Relaxed structures from a DFT study of Y on Ga's site at the threading edge (a-type) dislocation in GaN (P63mc)

They can include metastable forms and reference structures, such as a clean host or a free molecule. Learned potentials proposed many of the starting structures, and made any amorphous part.

The defect in the dipole's cell (Ga339N340Y), relaxed in r2SCAN:
680
Lattice="27.1054 0 -0.0001 1.511 27.6512 -0.0001 0 0 10.3674" pbc="T T T"
Ga 19.522 1.547 -0.001
Ga 16.181 1.618 0.002
Ga 22.871 1.61 0.002
Ga 12.812 1.78 0.001
Ga 26.259 1.768 0.001
Ga 2.563 1.951 0.001
Ga 9.421 1.961 0
Ga 4.125 4.745 0.001
Ga 7.866 4.762 0.001
Ga 19.524 7.011 -0.001
Ga 17.976 9.804 0.001
Ga 21.074 9.772 0.001
Ga 14.91 9.937 0.001
Ga 24.164 9.85 0.002
Ga 27.197 10.042 0.001
Ga 11.896 10.127 0.001
Ga 19.521 12.545 0.002
Ga 22.579 12.568 0.002
Ga 16.49 12.679 0.001
Ga 25.595 12.754 0.001
Ga 13.498 12.887 0
Ga 10.526 13.119 0
Ga 7.515 13.282 -0.001
Ga 18.031 15.398 0.003
Ga 24.039 15.448 0.003
Ga 15.064 15.648 -0.001
Ga 26.996 15.754 -0.001
Ga 12.071 15.855 0.001
Ga 2.905 15.967 0.001
Ga 9.044 16.009 0.002
Ga 5.973 16.051 0.001
Ga 19.594 18.087 0.008
Ga 22.463 18.118 0.007
Ga 13.663 18.599 0.002
Ga 1.308 18.679 0.002
Ga 10.605 18.744 0.003
Ga 4.396 18.794 0.002
Ga 7.507 18.814 0.003
Ga 18.481 21.08 -0.001
Ga 23.584 21.115 0.002
Ga 15.393 21.309 0.011
Ga 26.681 21.359 0.011
Ga 2.73 21.501 0.003
Ga 9.096 21.55 0.002
Ga 12.263 21.459 0.003
Ga 5.913 21.566 0.002
Ga 17.39 23.906 0.004
Ga 24.686 23.931 0.005
Ga 14.07 24.106 0.004
Ga 28.024 24.133 0.004
Ga 10.778 24.246 0.001
Ga 4.228 24.263 0.001
Ga 7.507 24.301 0.001
Ga 19.337 26.503 0.004
Ga 22.732 26.507 0.005
Ga 15.916 26.678 0.002
Ga 26.168 26.686 0.003
Ga 2.465 26.866 0.002
Ga 12.534 26.86 0.002
Ga 5.843 27.013 0
Ga 9.169 27.01 0
N 17.978 9.813 1.946
N 21.078 9.779 1.945
N 24.17 9.859 1.945
N 14.907 9.95 1.948
N 11.879 10.143 1.946
N 27.211 10.053 1.943
N 3.036 10.376 1.924
N 8.944 10.418 1.924
N 5.989 10.651 1.9
N 19.526 12.56 1.936
N 22.573 12.583 1.936
N 16.502 12.699 1.942
N 25.584 12.773 1.94
N 13.508 12.91 1.945
N 1.438 13.064 1.937
N 10.533 13.132 1.938
N 4.44 13.291 1.93
N 7.528 13.312 1.93
N 21.037 15.295 1.915
N 18.042 15.424 1.936
N 24.027 15.471 1.935
N 15.077 15.677 1.943
N 26.981 15.778 1.94
N 12.083 15.875 1.943
N 2.892 15.987 1.939
N 9.057 16.029 1.941
N 5.972 16.066 1.94
N 19.569 18.104 1.919
N 22.49 18.126 1.918
N 16.675 18.432 1.936
N 25.382 18.493 1.935
N 13.668 18.619 1.945
N 1.303 18.695 1.944
N 4.393 18.802 1.946
N 7.511 18.822 1.947
N 10.613 18.758 1.947
N 18.52 21.15 1.95
N 19.522 1.523 1.966
N 16.189 1.586 1.969
N 22.864 1.574 1.968
N 26.26 1.736 1.965
N 12.812 1.754 1.966
N 2.567 1.925 1.967
N 9.417 1.938 1.968
N 5.996 2.102 1.974
N 17.883 4.274 1.961
N 21.165 4.261 1.961
N 24.474 4.337 1.962
N 14.587 4.372 1.962
N 0.734 4.503 1.964
N 11.242 4.54 1.964
N 4.171 4.717 1.972
N 7.818 4.735 1.973
N 19.525 7.007 1.954
N 22.733 7.03 1.954
N 16.325 7.071 1.955
N 25.955 7.146 1.955
N 13.122 7.212 1.956
N 2.094 7.364 1.952
N 9.893 7.415 1.953
N 5.213 7.799 1.951
N 6.781 7.81 1.952
N 23.535 21.177 1.951
N 15.433 21.306 1.963
N 26.639 21.351 1.962
N 2.714 21.494 1.955
N 9.103 21.546 1.954
N 12.281 21.457 1.955
N 5.91 21.561 1.954
N 17.465 23.89 1.977
N 24.61 23.908 1.977
N 14.097 24.079 1.964
N 27.998 24.1 1.964
N 4.219 24.24 1.961
N 10.789 24.227 1.961
N 7.508 24.284 1.961
N 19.345 26.45 1.98
N 22.723 26.45 1.98
N 15.921 26.646 1.966
N 26.164 26.648 1.966
N 2.461 26.832 1.965
N 12.539 26.83 1.965
N 5.838 26.985 1.966
N 9.175 26.985 1.967
N 21.032 23.616 2.09
Ga 19.905 19.952 2.422
Ga 22.152 19.974 2.421
Ga 17.849 0.665 2.594
Ga 21.197 0.665 2.594
Ga 14.464 0.833 2.595
Ga 24.596 0.832 2.595
Ga 0.898 1.015 2.595
Ga 11.077 1.017 2.595
Ga 4.313 1.187 2.592
Ga 7.678 1.187 2.592
Ga 16.217 3.436 2.593
Ga 19.522 3.373 2.593
Ga 22.833 3.421 2.593
Ga 12.88 3.594 2.593
Ga 26.19 3.573 2.593
Ga 2.487 3.763 2.597
Ga 9.498 3.779 2.597
Ga 5.996 3.979 2.598
Ga 17.91 6.118 2.593
Ga 21.136 6.103 2.593
Ga 14.687 6.216 2.593
Ga 24.374 6.177 2.592
Ga 0.53 6.337 2.591
Ga 11.45 6.38 2.592
Ga 3.819 6.538 2.593
Ga 8.176 6.559 2.594
Ga 19.521 8.845 2.594
Ga 16.403 8.913 2.595
Ga 22.65 8.867 2.595
Ga 25.757 8.981 2.596
Ga 13.325 9.055 2.596
Ga 1.701 9.188 2.597
Ga 10.292 9.246 2.597
Ga 4.612 9.555 2.59
Ga 7.379 9.571 2.59
Ga 17.98 11.645 2.593
Ga 21.058 11.607 2.592
Ga 24.132 11.69 2.593
Ga 14.944 11.793 2.594
Ga 27.154 11.894 2.593
Ga 11.945 11.993 2.593
Ga 3.01 12.196 2.592
Ga 8.973 12.238 2.592
Ga 5.99 12.405 2.592
Ga 19.512 14.377 2.587
Ga 22.575 14.4 2.587
Ga 16.494 14.532 2.592
Ga 25.588 14.604 2.591
Ga 13.519 14.758 2.591
Ga 1.444 14.894 2.592
Ga 10.526 14.963 2.593
Ga 4.451 15.094 2.594
Ga 7.508 15.115 2.594
Ga 21.038 17.092 2.566
Ga 18.046 17.248 2.581
Ga 24.024 17.294 2.581
Ga 15.114 17.525 2.588
Ga 26.954 17.615 2.589
Ga 12.102 17.712 2.592
Ga 2.875 17.809 2.593
Ga 5.958 17.886 2.594
Ga 9.048 17.851 2.594
Ga 16.925 20.255 2.597
Ga 25.14 20.309 2.598
Ga 1.163 20.518 2.595
Ga 13.813 20.451 2.594
Ga 4.33 20.629 2.593
Ga 10.669 20.587 2.593
Ga 7.504 20.65 2.593
Ga 19.118 22.91 2.616
Ga 22.95 22.932 2.617
Ga 15.716 23.127 2.587
Ga 26.366 23.167 2.588
Ga 2.593 23.322 2.591
Ga 12.404 23.288 2.59
Ga 5.875 23.393 2.591
Ga 9.135 23.38 2.591
Ga 21.033 25.519 2.614
Ga 17.58 25.723 2.59
Ga 24.495 25.738 2.59
Ga 14.186 25.91 2.593
Ga 27.908 25.928 2.593
Ga 4.181 26.078 2.592
Ga 7.507 26.126 2.591
Ga 10.826 26.066 2.592
N 17.914 6.123 4.547
N 21.129 6.11 4.546
N 14.712 6.216 4.545
N 24.349 6.183 4.545
N 0.448 6.329 4.541
N 11.535 6.367 4.542
N 3.562 6.497 4.521
N 8.439 6.516 4.522
N 19.517 8.84 4.539
N 16.405 8.903 4.539
N 22.644 8.861 4.538
N 13.342 9.04 4.538
N 25.741 8.97 4.536
N 1.663 9.17 4.532
N 10.334 9.223 4.533
N 4.54 9.54 4.502
N 7.454 9.556 4.502
N 17.97 11.629 4.532
N 21.057 11.594 4.532
N 24.14 11.673 4.531
N 14.938 11.778 4.536
N 27.158 11.881 4.533
N 11.942 11.974 4.536
N 3.005 12.191 4.523
N 8.979 12.232 4.524
N 5.99 12.37 4.512
N 19.501 14.348 4.52
N 22.588 14.371 4.52
N 16.491 14.523 4.531
N 25.593 14.597 4.53
N 13.513 14.74 4.536
N 1.449 14.886 4.531
N 10.52 14.953 4.533
N 4.457 15.079 4.528
N 7.501 15.099 4.528
N 21.04 17.012 4.487
N 18.078 17.246 4.515
N 23.996 17.294 4.517
N 15.136 17.512 4.536
N 26.934 17.608 4.534
N 12.109 17.702 4.539
N 2.867 17.801 4.536
N 9.045 17.842 4.538
N 5.953 17.88 4.537
N 20.245 19.866 4.504
N 21.817 19.88 4.504
N 28.211 20.518 4.549
N 4.311 20.631 4.546
N 10.686 20.586 4.547
N 7.503 20.652 4.545
N 17.844 0.693 4.562
N 21.201 0.695 4.562
N 14.465 0.855 4.558
N 24.594 0.859 4.558
N 0.895 1.042 4.558
N 11.079 1.039 4.558
N 4.317 1.218 4.562
N 7.674 1.216 4.562
N 19.521 3.389 4.555
N 22.831 3.442 4.554
N 16.218 3.453 4.554
N 12.888 3.608 4.554
N 26.181 3.592 4.554
N 2.473 3.776 4.561
N 9.512 3.789 4.561
N 5.997 4.038 4.573
N 17.096 20.245 4.551
N 24.973 20.302 4.551
N 13.872 20.446 4.551
N 19.177 22.938 4.593
N 22.893 22.961 4.593
N 15.744 23.133 4.552
N 26.339 23.177 4.552
N 2.58 23.335 4.552
N 12.415 23.297 4.553
N 5.871 23.405 4.551
N 9.137 23.39 4.551
N 21.033 25.573 4.605
N 17.588 25.744 4.559
N 24.487 25.763 4.558
N 14.192 25.928 4.557
N 27.902 25.952 4.557
N 4.181 26.102 4.557
N 7.506 26.144 4.555
N 10.824 26.087 4.557
Ga 4.886 7.717 5.086
Ga 7.112 7.732 5.087
Ga 19.65 18.107 5.135
Ga 22.413 18.129 5.139
Ga 18.836 21.093 5.15
Ga 19.522 1.545 5.186
Ga 16.187 1.611 5.184
Ga 22.865 1.603 5.184
Ga 12.815 1.775 5.184
Ga 26.255 1.762 5.185
Ga 2.561 1.947 5.184
Ga 9.423 1.957 5.184
Ga 5.996 2.134 5.181
Ga 17.884 4.288 5.183
Ga 21.163 4.276 5.183
Ga 14.593 4.385 5.181
Ga 24.467 4.355 5.181
Ga 0.713 4.516 5.179
Ga 11.263 4.55 5.178
Ga 4.124 4.744 5.185
Ga 7.867 4.76 5.185
Ga 19.523 7.01 5.183
Ga 22.719 7.034 5.182
Ga 16.336 7.072 5.182
Ga 25.91 7.148 5.18
Ga 13.169 7.209 5.179
Ga 1.946 7.356 5.18
Ga 10.044 7.403 5.18
Ga 17.975 9.805 5.185
Ga 21.074 9.771 5.184
Ga 14.912 9.941 5.184
Ga 24.165 9.851 5.185
Ga 27.195 10.046 5.184
Ga 11.897 10.129 5.184
Ga 3.014 10.376 5.179
Ga 8.97 10.415 5.179
Ga 5.991 10.575 5.168
Ga 19.519 12.542 5.184
Ga 22.58 12.565 5.184
Ga 16.496 12.69 5.183
Ga 25.589 12.765 5.183
Ga 13.501 12.892 5.184
Ga 1.446 13.056 5.183
Ga 10.527 13.121 5.184
Ga 4.454 13.264 5.183
Ga 7.516 13.284 5.183
Ga 21.039 15.257 5.179
Ga 18.052 15.42 5.175
Ga 24.02 15.468 5.175
Ga 15.074 15.659 5.183
Ga 26.986 15.765 5.183
Ga 12.077 15.859 5.186
Ga 2.9 15.97 5.185
Ga 9.046 16.011 5.186
Ga 5.971 16.053 5.185
Ga 16.72 18.41 5.185
Ga 25.341 18.475 5.186
Ga 13.688 18.601 5.187
Ga 1.284 18.681 5.187
Ga 10.617 18.745 5.187
Ga 4.386 18.794 5.187
Ga 7.507 18.814 5.187
Ga 23.225 21.119 5.151
Ga 15.539 21.292 5.17
Ga 26.537 21.341 5.171
Ga 2.68 21.495 5.183
Ga 9.11 21.547 5.184
Ga 12.315 21.453 5.183
Ga 5.901 21.563 5.184
Ga 21.034 23.692 5.232
Ga 17.485 23.9 5.175
Ga 24.59 23.922 5.175
Ga 14.113 24.087 5.181
Ga 27.981 24.114 5.182
Ga 10.793 24.238 5.183
Ga 4.214 24.255 5.183
Ga 7.507 24.296 5.184
Ga 19.335 26.489 5.188
Ga 22.733 26.492 5.189
Ga 15.927 26.667 5.186
Ga 26.157 26.674 5.187
Ga 2.457 26.856 5.185
Ga 12.542 26.851 5.185
Ga 5.841 27.008 5.183
Ga 9.172 27.005 5.183
N 22.865 1.575 7.15
N 26.26 1.736 7.148
N 12.811 1.753 7.149
N 17.883 4.273 7.145
N 21.165 4.26 7.145
N 24.475 4.337 7.145
N 14.586 4.372 7.145
N 0.734 4.502 7.147
N 11.242 4.54 7.148
N 19.525 7.006 7.138
N 22.733 7.029 7.138
N 16.325 7.071 7.139
N 25.955 7.146 7.138
N 13.122 7.212 7.139
N 2.093 7.365 7.136
N 9.893 7.415 7.137
N 5.213 7.8 7.134
N 6.781 7.81 7.135
N 17.978 9.812 7.13
N 21.078 9.777 7.128
N 24.17 9.857 7.128
N 14.908 9.951 7.131
N 11.879 10.143 7.129
N 27.21 10.055 7.126
N 3.036 10.377 7.107
N 8.944 10.418 7.108
N 5.989 10.651 7.084
N 19.526 12.555 7.119
N 22.574 12.578 7.119
N 16.504 12.7 7.124
N 25.58 12.776 7.122
N 13.509 12.911 7.128
N 1.436 13.065 7.12
N 10.534 13.133 7.122
N 4.439 13.292 7.113
N 7.528 13.313 7.114
N 21.037 15.281 7.103
N 18.05 15.422 7.108
N 24.017 15.472 7.108
N 15.081 15.678 7.126
N 26.976 15.779 7.123
N 12.086 15.876 7.127
N 2.889 15.988 7.123
N 9.057 16.029 7.124
N 5.972 16.067 7.123
N 19.602 18.088 7.06
N 22.451 18.119 7.065
N 16.692 18.426 7.125
N 25.364 18.487 7.125
N 13.676 18.618 7.129
N 1.294 18.694 7.127
N 4.39 18.802 7.129
N 7.511 18.822 7.13
N 10.616 18.757 7.13
N 18.621 21.101 7.072
N 23.439 21.129 7.074
N 15.445 21.313 7.117
N 26.628 21.358 7.116
N 2.71 21.495 7.131
N 9.104 21.546 7.135
N 12.285 21.457 7.132
N 5.909 21.56 7.135
N 17.436 23.887 7.131
N 24.638 23.907 7.13
N 14.091 24.079 7.14
N 28.004 24.1 7.14
N 4.221 24.24 7.142
N 10.787 24.227 7.142
N 7.508 24.284 7.143
N 2.462 26.832 7.147
N 12.538 26.83 7.147
N 5.838 26.985 7.149
N 9.175 26.985 7.149
N 19.522 1.52 7.153
N 16.187 1.587 7.15
N 2.568 1.925 7.15
N 9.417 1.938 7.151
N 5.996 2.102 7.157
N 4.17 4.717 7.155
N 7.818 4.735 7.156
N 19.331 26.455 7.157
N 22.738 26.456 7.156
N 15.921 26.643 7.151
N 26.164 26.645 7.15
N 21.035 23.611 7.264
Ga 17.843 0.669 7.781
Ga 21.203 0.669 7.782
Ga 14.463 0.832 7.778
Ga 24.597 0.832 7.778
Ga 0.899 1.016 7.778
Ga 11.076 1.017 7.778
Ga 4.313 1.187 7.775
Ga 7.678 1.188 7.775
Ga 16.216 3.436 7.777
Ga 19.522 3.372 7.778
Ga 22.834 3.422 7.777
Ga 12.879 3.593 7.777
Ga 26.19 3.573 7.777
Ga 2.487 3.763 7.781
Ga 9.497 3.779 7.781
Ga 5.996 3.979 7.781
Ga 17.91 6.117 7.777
Ga 21.135 6.103 7.777
Ga 14.687 6.216 7.776
Ga 24.375 6.177 7.776
Ga 0.53 6.337 7.775
Ga 11.45 6.381 7.775
Ga 3.819 6.538 7.776
Ga 8.176 6.559 7.777
Ga 19.52 8.844 7.778
Ga 16.403 8.912 7.779
Ga 22.65 8.866 7.778
Ga 25.758 8.981 7.78
Ga 13.325 9.055 7.779
Ga 1.701 9.189 7.78
Ga 10.292 9.246 7.78
Ga 4.612 9.555 7.774
Ga 7.379 9.571 7.773
Ga 17.979 11.643 7.778
Ga 21.058 11.603 7.777
Ga 24.133 11.687 7.778
Ga 14.945 11.793 7.777
Ga 27.152 11.895 7.776
Ga 11.946 11.993 7.776
Ga 3.009 12.196 7.776
Ga 8.973 12.238 7.776
Ga 5.989 12.405 7.776
Ga 19.509 14.366 7.776
Ga 22.578 14.388 7.776
Ga 16.495 14.531 7.775
Ga 25.584 14.604 7.774
Ga 13.52 14.758 7.776
Ga 1.442 14.894 7.776
Ga 10.527 14.964 7.776
Ga 4.449 15.095 7.778
Ga 7.508 15.116 7.778
Ga 21.036 17.055 7.774
Ga 18.046 17.222 7.779
Ga 24.021 17.271 7.78
Ga 15.114 17.52 7.779
Ga 26.952 17.611 7.779
Ga 12.104 17.713 7.777
Ga 2.872 17.809 7.778
Ga 5.957 17.886 7.777
Ga 9.048 17.851 7.777
Ga 16.884 20.255 7.777
Ga 25.179 20.312 7.776
Ga 1.166 20.519 7.771
Ga 13.81 20.452 7.77
Ga 4.33 20.629 7.773
Ga 10.67 20.588 7.773
Ga 7.504 20.65 7.774
Ga 19 22.878 7.77
Ga 23.067 22.905 7.77
Ga 15.691 23.131 7.775
Ga 26.391 23.171 7.775
Ga 2.599 23.322 7.772
Ga 12.398 23.289 7.772
Ga 5.876 23.393 7.773
Ga 9.134 23.38 7.773
Ga 21.034 25.575 7.773
Ga 17.574 25.72 7.78
Ga 24.502 25.736 7.781
Ga 14.182 25.911 7.775
Ga 27.912 25.929 7.776
Ga 4.182 26.078 7.774
Ga 7.507 26.126 7.774
Ga 10.824 26.067 7.774
Ga 19.607 19.756 7.904
Ga 22.45 19.788 7.912
N 17.832 0.709 9.748
N 21.213 0.711 9.748
N 14.459 0.864 9.741
N 24.601 0.869 9.74
N 0.9 1.05 9.741
N 11.075 1.046 9.741
N 4.318 1.222 9.745
N 7.672 1.22 9.745
N 19.521 3.392 9.738
N 22.834 3.448 9.738
N 16.215 3.458 9.738
N 12.886 3.611 9.737
N 26.183 3.596 9.737
N 2.474 3.779 9.744
N 9.51 3.792 9.745
N 17.914 6.123 9.73
N 21.129 6.111 9.73
N 14.711 6.218 9.729
N 24.35 6.185 9.728
N 0.449 6.33 9.724
N 11.534 6.368 9.725
N 3.562 6.497 9.704
N 8.439 6.516 9.705
N 19.518 8.84 9.722
N 16.405 8.902 9.722
N 22.643 8.861 9.722
N 13.341 9.038 9.721
N 25.741 8.97 9.719
N 1.664 9.167 9.715
N 10.333 9.222 9.716
N 4.541 9.539 9.685
N 7.454 9.555 9.685
N 17.971 11.628 9.717
N 21.057 11.594 9.715
N 24.139 11.673 9.716
N 14.934 11.77 9.718
N 27.163 11.874 9.715
N 11.939 11.97 9.719
N 3.008 12.187 9.706
N 8.978 12.23 9.707
N 5.991 12.368 9.695
N 19.502 14.352 9.706
N 22.588 14.375 9.706
N 16.476 14.502 9.712
N 25.607 14.577 9.711
N 13.503 14.731 9.719
N 1.459 14.876 9.713
N 10.516 14.949 9.716
N 4.461 15.075 9.711
N 7.501 15.096 9.712
N 21.039 17.052 9.683
N 18.029 17.196 9.7
N 24.04 17.247 9.701
N 15.096 17.491 9.719
N 26.972 17.587 9.717
N 12.09 17.695 9.721
N 2.885 17.794 9.719
N 9.039 17.839 9.72
N 5.958 17.876 9.719
N 19.639 19.813 9.69
N 22.419 19.85 9.698
N 16.821 20.236 9.718
N 25.247 20.295 9.716
N 13.777 20.444 9.724
N 1.199 20.516 9.723
N 4.34 20.629 9.726
N 10.655 20.584 9.726
N 7.502 20.65 9.727
N 18.868 22.851 9.699
N 23.203 22.885 9.698
N 15.655 23.145 9.741
N 26.427 23.191 9.74
N 2.61 23.341 9.735
N 12.385 23.303 9.736
N 5.878 23.407 9.734
N 9.129 23.393 9.734
N 21.034 25.669 9.733
N 17.57 25.751 9.747
N 24.507 25.773 9.747
N 14.177 25.942 9.74
N 27.917 25.966 9.739
N 4.187 26.109 9.74
N 7.506 26.148 9.739
N 10.818 26.094 9.74
N 5.997 4.04 9.757
Y 21.033 23.457 10.206
Ga 4.887 7.717 10.27
Ga 7.112 7.732 10.271
Ga 5.997 2.137 10.365
Ga 17.883 4.289 10.366
Ga 21.164 4.277 10.366
Ga 14.591 4.388 10.365
Ga 24.469 4.358 10.365
Ga 0.715 4.518 10.362
Ga 11.261 4.551 10.362
Ga 22.72 7.034 10.366
Ga 16.336 7.072 10.365
Ga 25.911 7.148 10.364
Ga 13.168 7.209 10.363
Ga 1.947 7.356 10.364
Ga 10.043 7.403 10.364
Ga 3.015 10.373 10.363
Ga 8.969 10.414 10.363
Ga 5.992 10.574 10.351
Ga 1.449 13.05 10.366
Ga 4.455 13.261 10.366
Ga 21.039 15.277 10.363
Ga 16.676 18.396 10.359
Ga 25.382 18.461 10.359
